Crystal	Symmetry	System	Theory	Remark	Isotropic part of the ¹¹⁵In hyperfine interaction [MHz]	Anisotropic ¹¹⁵In hyperfine interaction constant b (A∥ = a + 2b) [MHz]
bixbyite In2O3	Ia-3	Al on In's site next to Zn on In's site, charge 0, spin 1/2, on the In site with 6 O at a mean 2.18 Å and the In site with 6 O at a mean 2.19 Å, about C1 symmetry, nucleus: In with 6 O at 2.13 to 2.27 Å, 4.89 Å from the atom with the most spin	DD-PBE0 on HSE06 geometries	a lower, rearranged state exists; the isotropic part lacks core polarization	-23.1	0.94